DFT results

Task: estimate the r2SCAN on r2SCAN+rVV10 geometries result for the reaction Si-N + CH3OH → Si-OCH3 + H-N of one molecule with one Si-N bond in amorphous Si40O40N18C10H14 cell representing SiOCN with 11 at.% H (for cleavage of one typical 1.78 Å bond between the Si under attack (bound to 1 O, 2 N, 1 C) and the departing N (bound to 3 Si, at 109° and 126° to that bond)) (remark: not checked against measurements; the glass is a bond-switching model).
Answer: pre-reaction complex (PRC) formation energy from the free gas molecule and the empty glass host 0.16 eV

Task: estimate the r2SCAN on r2SCAN+rVV10 geometries result for the reaction Hf-O + H2 → Hf-H + H-O of one molecule with one Hf-O bond in non-crystalline HfAl2O5 (at one representative 2.11 Å Hf–O bond, attacked Hf coordinated by 8 O, leaving O by 2 Al and 1 Hf at 106° and 113° to that bond) (remark: not checked against measurements; a learned potential made the glass; other bonds change too; the search is unsure in glasses with a metal).
Answer: pre-reaction complex (PRC) formation energy from the free gas molecule and the empty glass host 1.53 eV

Task: estimate the rev-vdW-DF2 on r2SCAN+rVV10 geometries result for the reaction Si-O + NH3 → Si-NH2 + H-O of one molecule with one Si-O bond in amorphous La2Si2O7 (at one 1.62 Å bond picked for a low transition state, with the attacked Si bonded to 4 O, and the leaving O to 1 Si and 2 La at angles of 85° and 125° to the bond) (remark: not checked against measurements; a learned potential made the glass; other bonds change too; the search is unsure in glasses with a metal).
Answer: pre-reaction complex (PRC) formation energy from the free gas molecule and the empty glass host -0.99 eV

Q: What does rev-vdW-DF2 on r2SCAN+rVV10 geometries give for the reaction Si-Si + HCl → Si-Cl + H-Si of one molecule with one Si-Si bond in a-SiOₓ (x = 1.5, Si44O66 model) (breaking one 2.3 Å bond picked to give a low-energy transition state, where the target Si bonds to 2 O and 2 Si and the outgoing Si to 3 O and 1 Si, making angles of 107°, 108° and 116° with the bond being broken) (remark: not checked against measurements; the glass is a bond-switching model)?
A: The pre-reaction complex (PRC) formation energy from the free gas molecule and the empty glass host is -0.36 eV.

Q: What does r2SCAN+rVV10 give for the reaction Si-N + H2 → Si-H + H-N of one molecule with one Si-N bond in hydrogenated amorphous silicon carbonitride (SiCN:H) with 21% H (modelled as Si46N32C26H28) (at one 1.94 Å bond picked for a low transition state, with the attacked Si bonded to 2 N and 2 C, and the leaving N to 3 Si at angles of 103° and 144° to the bond) (remark: not checked against measurements; the glass is a bond-switching model; this glass's gap and easiest reactions may be those of defects)?
A: The pre-reaction complex (PRC) formation energy from the free gas molecule and the empty glass host is 0.40 eV.

Task: estimate the rev-vdW-DF2 on r2SCAN+rVV10 geometries result for the reaction Si-F + H2S → Si-SH + HF of one molecule with one Si-F bond in amorphous silicon oxyfluoride (SiOF) whose F atomic fraction is 7% (represented by Si36F8O68) (at one 1.58 Å Si–F bond selected for a low transition-state energy, attacked Si coordinated by 1 F and 3 O, leaving F by 1 Si) (remark: not checked against measurements; the glass is a bond-switching model).
Answer: pre-reaction complex (PRC) formation energy from the free gas molecule and the empty glass host -0.46 eV

Q: What does rev-vdW-DF2 on r2SCAN+rVV10 geometries give for the reaction Si-CH3 + CH3OH → Si-OCH3 + CH4 of one molecule with one Si-CH3 bond in organosilicate glass (SiCOH) with one methyl group to three Si (modelled as Si30C10O55H30) (at one 1.83 Å bond picked for a low transition state, with the attacked Si bonded to 3 O and 1 C, and the leaving C to 3 H and 1 Si at angles of 108°, 112° and 113° to the bond) (remark: not checked against measurements; the glass is a bond-switching model)?
A: The pre-reaction complex (PRC) formation energy from the free gas molecule and the empty glass host is -0.47 eV.

Q: What does PBE0-D3(BJ) on r2SCAN+rVV10 geometries give for the reaction Ge-Ge + NH3 → Ge-NH2 + H-Ge of one molecule with one Ge-Ge bond in non-crystalline GeSe (reaction at one typical bond 2.47 Å long, with 2 Se and 2 Ge around the attacked germanium and 2 Se and 2 Ge around the outgoing one, whose remaining bonds lie 91°, 102° and 151° from the reacting bond) (remark: not checked against measurements; a learned potential made the glass)?
A: The pre-reaction complex (PRC) formation energy from the free gas molecule and the empty glass host is -0.13 eV.

Q: What does PBE0-D3(BJ) on r2SCAN+rVV10 geometries give for the reaction Si-O + HBr → Si-Br + H-O of one molecule with one Si-O bond in borophosphosilicate glass with three B and two P to 14 Si (modelled as Si28B6P4O75) (at one 1.61 Å bond picked as typical, with the attacked Si bonded to 4 O, and the leaving O to 2 Si at an angle of 150° to the bond) (remark: not checked against measurements; the glass is a bond-switching model)?
A: The pre-reaction complex (PRC) formation energy from the free gas molecule and the empty glass host is -0.37 eV.

Q: What does r2SCAN+rVV10 give for the reaction Si-O + HCl → Si-Cl + H-O of one molecule with one Si-O bond in amorphous Si4O5N2 (at one 1.61 Å bond picked as typical, with the attacked Si bonded to 2 O and 2 N, and the leaving O to 2 Si at an angle of 167° to the bond) (remark: not checked against measurements; a learned potential made the glass)?
A: The pre-reaction complex (PRC) formation energy from the free gas molecule and the empty glass host is 0.47 eV.

Q: What does rev-vdW-DF2 on r2SCAN+rVV10 geometries give for the reaction B-N + H2S → B-SH + H-N of one molecule with one B-N bond in a-BN (sp²) (representative scissile bond of 1.42 Å, attacked B center 3-fold coordinated by N, departing N 3-fold by B, angled 102° and 115° from that bond) (remark: not checked against measurements; the glass is a bond-switching model)?
A: The pre-reaction complex (PRC) formation energy from the free gas molecule and the empty glass host is 0.05 eV.

Q: What does r2SCAN on r2SCAN+rVV10 geometries give for the reaction Si-CH3 + H2S → Si-SH + CH4 of one molecule with one Si-CH3 bond in amorphous carbon-doped silicon oxide (SiCOH) with a methyl/Si molar ratio of unity (represented by Si22C22O33H66) (one bond chosen for a low TS, 1.85 Å long, coordination 2 O + 2 C at the attacked Si and 3 H + 1 Si at the leaving C, angles to the bond at that C 111°, 111°, 113°) (remark: not checked against measurements; the glass is a bond-switching model)?
A: The pre-reaction complex (PRC) formation energy from the free gas molecule and the empty glass host is -0.08 eV.

Q: What does rev-vdW-DF2 on r2SCAN+rVV10 geometries give for the reaction Si-O + H2O → Si-OH + H-O of one molecule with one Si-O bond in amorphous TiSi2O6 (at one 1.61 Å bond picked as typical, with the attacked Si bonded to 4 O, and the leaving O to 2 Si at an angle of 155° to the bond) (remark: not checked against measurements; a learned potential made the glass; other bonds change too; the search is unsure in glasses with a metal)?
A: The pre-reaction complex (PRC) formation energy from the free gas molecule and the empty glass host is -0.45 eV.

Task: estimate the PBE0-D3(BJ) on r2SCAN+rVV10 geometries result for the reaction W-O + HF → W-F + H-O of one molecule with one W-O bond in non-crystalline WO3 (one bond chosen as representative, 1.94 Å long, coordination 6 O at the attacked W and 2 W at the leaving O, angle at that O 121°) (remark: not checked against measurements; a learned potential made the glass; its cells are open ones, with large voids; the search is unsure in glasses with a metal).
Answer: pre-reaction complex (PRC) formation energy from the free gas molecule and the empty glass host -0.29 eV

Task: estimate the r2SCAN+rVV10 result for the reaction Si-Si + HCl → Si-Cl + H-Si of one molecule with one Si-Si bond in amorphous H12Si108 (a-Si:H, 10 at.% H) (one bond picked for low E_TS, r = 2.29 Å, attacked Si coordination: 4 Si, leaving Si coordination: 4 Si at 62°/111°/138° to the bond) (remark: not checked against measurements; a learned potential made the glass; some cells of the glass have a lower form).
Answer: pre-reaction complex (PRC) formation energy from the free gas molecule and the empty glass host -0.17 eV

Task: estimate the r2SCAN+rVV10 result for the reaction Ge-S + H2 → Ge-H + H-S of one molecule with one Ge-S bond in amorphous GeS2 (at one 2.33 Å bond picked for a low transition state, with the attacked Ge bonded to 4 S, and the leaving S to 3 Ge at angles of 76° and 81° to the bond) (remark: not checked against measurements; a learned potential made the glass).
Answer: pre-reaction complex (PRC) formation energy from the free gas molecule and the empty glass host -0.05 eV

Q: What does PBE0-D3(BJ) on r2SCAN+rVV10 geometries give for the reaction Ta-N + CH3OH → Ta-OCH3 + H-N of one molecule with one Ta-N bond in non-crystalline Ta3N5 (single 1.98 Å bond picked for low TS energy, attacked Ta 5-fold coordinated by N, leaving N 3-fold coordinated by Ta with its other bonds at 95° and 159° to this one) (remark: not checked against measurements; a learned potential made the glass; other bonds change too; the search is unsure in glasses with a metal)?
A: The pre-reaction complex (PRC) formation energy from the free gas molecule and the empty glass host is 0.27 eV.

Task: estimate the PBE0-D3(BJ) on r2SCAN+rVV10 geometries result for the reaction Si-N + HCl → Si-Cl + H-N of one molecule with one Si-N bond in amorphous Si2N2O (at one 1.76 Å bond picked as typical, with the attacked Si bonded to 1 O and 3 N, and the leaving N to 3 Si at angles of 134° and 139° to the bond) (remark: not checked against measurements; a learned potential made the glass).
Answer: pre-reaction complex (PRC) formation energy from the free gas molecule and the empty glass host 2.19 eV

Q: What does r2SCAN on r2SCAN+rVV10 geometries give for the reaction Nb-O + HF → Nb-F + H-O of one molecule with one Nb-O bond in non-crystalline Nb2O5 (one bond chosen as representative, 1.83 Å long, coordination 5 O at the attacked Nb and 2 Nb at the leaving O, angle at that O 136°) (remark: not checked against measurements; a learned potential made the glass; the search is unsure in glasses with a metal)?
A: The pre-reaction complex (PRC) formation energy from the free gas molecule and the empty glass host is -0.42 eV.

Q: What does r2SCAN+rVV10 give for the reaction Si-N + H2 → Si-H + H-N of one molecule with one Si-N bond in non-crystalline Hf2Si2O5N2 (at one 1.74 Å bond picked as typical, with the attacked Si bonded to 1 O and 3 N, and the leaving N to 2 Si and 1 Hf at angles of 91° and 138° to the bond) (remark: not checked against measurements; a learned potential made the glass; the search is unsure in glasses with a metal)?
A: The pre-reaction complex (PRC) formation energy from the free gas molecule and the empty glass host is -0.23 eV.

Q: What does r2SCAN on r2SCAN+rVV10 geometries give for the reaction Si-O + HBr → Si-Br + H-O of one molecule with one Si-O bond in amorphous SiOₓ with x = 1.75 (modelled as Si40O70) (at one 1.63 Å bond picked as typical, with the attacked Si bonded to 3 O and 1 Si, and the leaving O to 2 Si at an angle of 147° to the bond) (remark: not checked against measurements; the glass is a bond-switching model)?
A: The pre-reaction complex (PRC) formation energy from the free gas molecule and the empty glass host is 1.15 eV.

Task: estimate the PBE0-D3(BJ) on r2SCAN+rVV10 geometries result for the reaction Se-Se + H2S → Se-SH + H-Se of one molecule with one Se-Se bond in non-crystalline GeSe2 (at one typical 2.35 Å bond, attacked Se bonded to 1 Se and 1 Ge, leaving Se bonded to 1 Se and 1 Ge at 94° to the bond) (remark: not checked against measurements; a learned potential made the glass).
Answer: pre-reaction complex (PRC) formation energy from the free gas molecule and the empty glass host -0.46 eV